orthorhombic Mg3MnN3 (Cmcm), neutral Mg vacancy (5-fold site), 28-atom host supercell by r2SCAN -> mean outward relaxation of the nearest neighbours around the defect 0.121 Å, maximum host-atom displacement Δr_max 0.193 Å
monoclinic La3Cu4Zn7 (C2/m), neutral La vacancy (site 1 of 2), 28-atom host supercell by r2SCAN -> mean outward relaxation of the nearest neighbours around the defect -0.087 Å, maximum host-atom displacement Δr_max 0.786 Å
tetragonal SrMg5Y4 (P4/mmm), neutral Mg vacancy (site 3 of 3), 40-atom host supercell by r2SCAN -> mean outward relaxation of the nearest neighbours around the defect -0.032 Å, maximum host-atom displacement Δr_max 0.120 Å
cubic MgTaRuCo (F-43m), neutral Ru on the Mg site, 32-atom host supercell by PBEsol -> mean outward relaxation of the nearest neighbours around the defect 0.013 Å, maximum host-atom displacement Δr_max 0.039 Å
rhombohedral RbInBiH (R3m), neutral H vacancy, 32-atom host supercell by r2SCAN -> mean outward relaxation of the nearest neighbours around the defect -0.174 Å, maximum host-atom displacement Δr_max 0.174 Å
trigonal SnSi3C2Ge2 (P3m1), neutral Ge vacancy (site 2 of 2), 32-atom host supercell by PBEsol -> mean outward relaxation of the nearest neighbours around the defect -0.461 Å, maximum host-atom displacement Δr_max 0.535 Å
trigonal Cd4HgZnS6 (P3m1), neutral S vacancy (site 2 of 6), 36-atom host supercell by r2SCAN -> mean outward relaxation of the nearest neighbours around the defect 0.063 Å, maximum host-atom displacement Δr_max 0.805 Å
rhombohedral Y6ZrO12 (R-3), neutral O vacancy (next to 3 Y and 1 Zr), 38-atom host supercell by r2SCAN -> mean outward relaxation of the nearest neighbours around the defect 0.223 Å, maximum host-atom displacement Δr_max 0.281 Å
WFeIr2 (P4/mmm), neutral Fe vacancy, 32-atom cell by PBEsol -> mean outward relaxation of the nearest neighbours around the defect 0.001 Å, maximum host-atom displacement Δr_max 0.040 Å
triclinic HfZr5C5 (P-1), neutral C vacancy (site 2 of 3), 33-atom host supercell by r2SCAN -> mean outward relaxation of the nearest neighbours around the defect 0.092 Å, maximum host-atom displacement Δr_max 0.104 Å
tetragonal MgLaPd2Zn (I-4m2), neutral Mg on the Zn site, 25-atom host supercell by r2SCAN -> mean outward relaxation of the nearest neighbours around the defect 0.067 Å, maximum host-atom displacement Δr_max 0.090 Å
cubic Bi5S8 (F-43m), neutral Bi vacancy (6-fold site), 26-atom host supercell by r2SCAN -> mean outward relaxation of the nearest neighbours around the defect 0.027 Å, maximum host-atom displacement Δr_max 0.254 Å
tetragonal ZrIrIn5 (P4/mmm), neutral Zr on the In site (12-fold site), 28-atom host supercell by r2SCAN -> mean outward relaxation of the nearest neighbours around the defect -0.044 Å, maximum host-atom displacement Δr_max 0.119 Å
trigonal CaYPd8B2 (P-31m), neutral B vacancy, 36-atom host supercell by r2SCAN -> mean outward relaxation of the nearest neighbours around the defect -0.001 Å, maximum host-atom displacement Δr_max 0.128 Å
tetragonal TiIrCoAl (P4mm), neutral Co vacancy, 32-atom host supercell by r2SCAN -> mean outward relaxation of the nearest neighbours around the defect -0.050 Å, maximum host-atom displacement Δr_max 0.086 Å
trigonal HfPt4S2Se8 (P-3m1), neutral Se vacancy (site 4 of 4), 45-atom host supercell by r2SCAN+D3(BJ) -> mean outward relaxation of the nearest neighbours around the defect -0.014 Å, maximum host-atom displacement Δr_max 0.149 Å